Calculated properties

## CuCdAlS3 (Cm), Cr on Al's site
the study of a defect (r²SCAN, against HSE06's band edges) results
defect formation enthalpy at mid-gap E$_F$ under the growth conditions most favourable to the defect: 0.69 eV